First-principles data

## (110)-oriented NaTaN2 surface [I-42d], 7.5 Å film
GW (G0W0@r2SCAN) results
calculated direct band gap: 2.538 eV

## Sc3PdO, slab model of the (100) surface, about 9 Å thick (on the ordered crystal's own axes), with Bi for the outermost Sc
r²SCAN results
density of electronic states g(E) within roughly 0.2 eV on either side of the Fermi level: 0.590 states/eV per atom

## zinc-blende BeS, substitutional Mn on the Be site (Mn_Be), 1 in 27
HSE results
calculated largest eigenvalue gap in the neighborhood of the Fermi level: 3.477 eV
calculated E_gap (HOMO-LUMO): 3.477 eV
total spin magnetic moment of the cell: 5 μB
maximum local spin moment: 4.304 μB
experiment: undoped BeS (F-43m): band gap 5.5 eV

## Ag4Cl2IBr [I-4]
GGA-PBEsol results
mass density: 5.226 g/cm3
⟨dNN⟩: 2.600 Å
cell parameter a: 6.069 Å
cell length c: 12.24 Å
avg. distance from Br to its 4 NNs: 2.669 Å
avg. distance from I to its 4 NNs: 2.754 Å

## spinel Ni2GeO4, substitutional Ta on the Ni site (Ta_Ni), 1 in 8
r²SCAN results
total spin magnetic moment of the cell: 13 μB
maximum local spin moment: 1.632 μB

## Mg2NiIn8 [P4/mmm], neutral interstitial B (B_i), 33-atom cell
r²SCAN results
density of electronic states g(E) within roughly 0.4 eV on either side of the Fermi level: 0.394 states/eV per atom

## H8Mn4P4SO19 [P1]
r²SCAN results
remark: not the ground state
maximum local spin moment: 3.778 μB

## YHBrI [P63mc], sheet, 4 layers
rVV10 results
energy of cleavage: 0.32 J m-2

## PdNi2S4 [I41/amd]
r²SCAN results
cell parameter a: 6.811 Å
cell length c: 9.632 Å

## RbCuO [I4/mmm], substitutional Ba on the Rb site (Ba_Rb), 1 in 12
r²SCAN results
cell parameter a: 9.465 Å
cell length c: 5.821 Å
⟨dNN⟩ (dopant site, 4-fold coordination): 2.665 Å
volume change per atom: -0.266 %

## (001)-oriented Ca2Pd6Ga surface [C2/m], 11.7 Å film
r²SCAN results
work function: 4.81 eV

## Pb2TiNbO6 [Fm-3m], substitutional In on the Pb site (In_Pb), 1 in 8
HSE results
ΔE_sub: -0.35 eV

## (101)-oriented ScCuOS surface [P4/nmm], 13.2 Å film
r²SCAN results
remark: doubtful: it includes the strain energy of another functional's geometry
specific surface energy: 0.29 J m-2

## MgZr5ScSn [Amm2]
PET-OMat-S (machine-learned potential) results
G_Hill: 37.73 GPa
polycrystalline Young's modulus (Hill): 98.57 GPa
max. Γ phonon freq. (computed cell): 257.9 cm-1
energy relative to the composition-weighted average of MgZr6Sn and MgSc6Sn in their P-6m2 forms: 8.626 meV/atom
isotropic Poisson ratio (VRH): 0.306
speed of sound (longitudinal, polycrystalline): 4.772 km/s

## (010)-oriented HfRhAs surface [Pnma], 7.8 Å film
PET-OMAD-S (machine-learned potential) results
specific surface energy: 1.87 J m-2

## In5NAs2Sb2 [Cm]
TM results
density of electronic states g(E) within roughly 0.4 eV on either side of the Fermi level: 0.120 states/eV per atom

## CaPd4In2Sn [R-3m], neutral antisite Ca on the In sublattice (Ca_In), 32-atom cell, from the pure elements
r2SCAN-L results
remark: doubtful: it includes the strain energy of another functional's geometry
formation energy: -0.25 eV

## ordered MgSn0.5Si0.5As2 [I-4], substitutional Ca on the Mg site (Ca_Mg) (site 2 of 2), 1 in 10
HSE results
calculated largest eigenvalue gap in the neighborhood of the Fermi level: 1.849 eV
calculated E_gap (HOMO-LUMO): 1.849 eV

## ordered In0.25Ga0.25Al0.5P [R3m], neutral Al monovacancy (V_Al) (site 2 of 2), 32-atom cell, from the pure elements
PET-OMat-S (machine-learned potential) results
formation energy: 4.72 eV

## Sr5NbV3O15 [P3m1]
r²SCAN results
remark: doubtful
directionally averaged hole effective mass (harmonic mean): 1.645 m0

## TiPtAu [P4/nmm], (101) surface, 9.3 Å film
r²SCAN results
work function: 4.92 eV

## MgHgSe2 [P21/m], neutral Mg vacancy, 32-atom cell, from the pure elements
DFT-LDA results
formation energy: 3.94 eV

## Zn4S2SeTe [I-4], Sb substituting for Se, 1 in 5
r2SCAN+rVV10 results
ΔE_sub: 2.59 eV

## CdZn4Se2Te3 [Cm], (010) surface, 8.5 Å film
r²SCAN results
calculated direct band gap: 2.155 eV

## 4Hb-TaSe2 [P63/mmc], Sb substituting for Se (site 2 of 2), 1 in 32
rev-vdW-DF2 results
remark: doubtful: the cells may differ in a second way, such as a distortion that only some of them made, so their differences needn't come from the stated change
ΔE_sub: 2.13 eV

## IrAl3 [P63/mmc], Co substituting for Ir, 25% Co
rMGGAC results
density of electronic states g(E) within roughly 0.4 eV on either side of the Fermi level: 0.181 states/eV per atom

## AgZnGa [P3m1]
HSE results
calculated energy band gap: 0.00 eV

## Ba3InS4Cl [I4/mcm], neutral Ba monovacancy (V_Ba) (10-fold site), 36-atom cell
HSE results
total spin magnetic moment of the cell: 2 μB
maximum local spin moment: 0.213 μB

## IrCo6 [P-6m2]
GGA-PBEsol results
density of electronic states g(E) within roughly 0.4 eV on either side of the Fermi level: 1.095 states/eV per atom
spin polarization around the Fermi energy: -26.68 %
maximum local spin moment: 1.675 μB

## FeTa2O6 [C2/m]
MACE-MPA-0 (machine-learned potential) results
Debye temperature derived from elastic moduli: 375.3 K

## RbCdGeAs2 [P-1]
PET-MAD-S 1.6 (machine-learned potential) results
E_form: -0.41 eV atom⁻¹

## ScHf3N4 [Pm-3m]
DFT-LDA results
density of electronic states g(E) within roughly 0.4 eV on either side of the Fermi level: 0.281 states/eV per atom